{"formula": "GaPtTi", "sg": "#194", "xc": "the relaxation of a second structure type (r2SCAN)", "ΔEg^DFT (initial phase → half-Heusler) [eV]": 0.00, "volume change on transformation to the half-Heusler structure [%]": 17.0}